## InNi2Sn in Pmm2, #25
DFT-r2SCAN results
interband imaginary permittivity ε″ at 3 eV: 12
interband imaginary permittivity ε″ at 5 eV: 8.2

## AlB4Ti3 in Pmmm, #47
DFT-r2SCAN results
interband imaginary permittivity ε″ at 3 eV: 18
interband imaginary permittivity ε″ at 5 eV: 8.9

## Bi3Ca2 in Immm, #71
r²SCAN+rVV10 results
interband imaginary permittivity ε″ at 3 eV: 14
interband imaginary permittivity ε″ at 5 eV: 6.9

## ZnAl3 in Cmmm
DFT-r2SCAN results
interband imaginary permittivity ε″ at 3 eV: 8.5
interband imaginary permittivity ε″ at 5 eV: 1.4

## La2AgAu4Ga3 in P-4m2
DFT-r2SCAN results
interband imaginary permittivity ε″ at 3 eV: 8.8
interband imaginary permittivity ε″ at 5 eV: 7.4

## CuRh2 in P-3m1, #164
DFT-r2SCAN results
interband imaginary permittivity ε″ at 0.5 eV: 169
interband imaginary permittivity ε″ at 0.75 eV: 124
interband imaginary permittivity ε″ at 1 eV: 70
interband imaginary permittivity ε″ at 1.25 eV: 43
interband imaginary permittivity ε″ at 1.5 eV: 35
interband imaginary permittivity ε″ at 2 eV: 23

## Ge3Y4 in I-43d, #220
DFT-r2SCAN results
interband imaginary permittivity ε″ at 0.5 eV: 14
interband imaginary permittivity ε″ at 0.75 eV: 17
interband imaginary permittivity ε″ at 1 eV: 24
interband imaginary permittivity ε″ at 1.25 eV: 32
interband imaginary permittivity ε″ at 1.5 eV: 26
interband imaginary permittivity ε″ at 2 eV: 17

## CS2Sc4Se in P2/m, #10
DFT-r2SCAN results
interband imaginary permittivity ε″ at 3 eV: 5.9
interband imaginary permittivity ε″ at 5 eV: 9.5

## Ag4Ga in Fdd2, #43
DFT-r2SCAN results
interband imaginary permittivity ε″ at 3 eV: 6.2
interband imaginary permittivity ε″ at 5 eV: 3.7

## AgGa3Y2 in P63/mmc, #194
DFT-r2SCAN results
interband imaginary permittivity ε″ at 3 eV: 13
interband imaginary permittivity ε″ at 5 eV: 8.0

## TaV2Sn in P4/mmm
DFT-r2SCAN results
interband imaginary permittivity ε″ at 0.5 eV: 41
interband imaginary permittivity ε″ at 0.75 eV: 23
interband imaginary permittivity ε″ at 1 eV: 31
interband imaginary permittivity ε″ at 1.25 eV: 25
interband imaginary permittivity ε″ at 1.5 eV: 31
interband imaginary permittivity ε″ at 2 eV: 30

## GeNi2Te in Pmmn, #59
DFT-r2SCAN results
interband imaginary permittivity ε″ at 3 eV: 12
interband imaginary permittivity ε″ at 5 eV: 8.5

## Ge3Pt4SbY2 in P-4m2, #115
DFT-r2SCAN results
interband imaginary permittivity ε″ at 3 eV: 12
interband imaginary permittivity ε″ at 5 eV: 9.5

## CaCu2Sr2 in P4/mbm, #127
DFT-r2SCAN results
interband imaginary permittivity ε″ at 3 eV: 5.0
interband imaginary permittivity ε″ at 5 eV: 2.1

## As2SbSeY4 in P2/m, #10
r²SCAN+rVV10 results
interband imaginary permittivity ε″ at 0.5 eV: 2.4
interband imaginary permittivity ε″ at 0.75 eV: 0.78
interband imaginary permittivity ε″ at 1 eV: 0.55
interband imaginary permittivity ε″ at 1.25 eV: 1.8
interband imaginary permittivity ε″ at 1.5 eV: 3.5
interband imaginary permittivity ε″ at 2 eV: 6.1

## CuNi9Zn2 in P4/mmm, #123
DFT-r2SCAN results
interband imaginary permittivity ε″ at 3 eV: 9.5
interband imaginary permittivity ε″ at 5 eV: 7.4

## Cu2MnO4Sb in P-3m1, #164
r²SCAN+U results
interband imaginary permittivity ε″ at 0.5 eV: 8.0
interband imaginary permittivity ε″ at 0.75 eV: 3.1
interband imaginary permittivity ε″ at 1 eV: 2.4
interband imaginary permittivity ε″ at 1.25 eV: 4.5
interband imaginary permittivity ε″ at 1.5 eV: 7.4
interband imaginary permittivity ε″ at 2 eV: 4.0

## Ge3Ta5 in I4/mcm, #140
DFT-r2SCAN results
interband imaginary permittivity ε″ at 0.5 eV: 71
interband imaginary permittivity ε″ at 0.75 eV: 44
interband imaginary permittivity ε″ at 1 eV: 37
interband imaginary permittivity ε″ at 1.25 eV: 29
interband imaginary permittivity ε″ at 1.5 eV: 24
interband imaginary permittivity ε″ at 2 eV: 25

## Fe2Gd2I in P63/mmc, #194
DFT-r2SCAN results
interband imaginary permittivity ε″ at 3 eV: 12
interband imaginary permittivity ε″ at 5 eV: 6.7

## Ir4Rh in R-3m, #166
DFT-r2SCAN results
interband imaginary permittivity ε″ at 3 eV: 17
interband imaginary permittivity ε″ at 5 eV: 5.2

## Au3La4Pt2 in P-3m1, #164
DFT-r2SCAN results
interband imaginary permittivity ε″ at 3 eV: 8.8
interband imaginary permittivity ε″ at 5 eV: 9.0

## AuPt2Sr4 in R-3m, #166
DFT-r2SCAN results
interband imaginary permittivity ε″ at 3 eV: 8.5
interband imaginary permittivity ε″ at 5 eV: 4.5

## GaLa2P3Rh4 in P-4m2, #115
DFT-r2SCAN results
interband imaginary permittivity ε″ at 0.5 eV: 52
interband imaginary permittivity ε″ at 0.75 eV: 35
interband imaginary permittivity ε″ at 1 eV: 28
interband imaginary permittivity ε″ at 1.25 eV: 25
interband imaginary permittivity ε″ at 1.5 eV: 19
interband imaginary permittivity ε″ at 2 eV: 14

## NbO6SnTi in P-31c, #163
r²SCAN+U results
interband imaginary permittivity ε″ at 3 eV: 0.06
interband imaginary permittivity ε″ at 5 eV: 6.1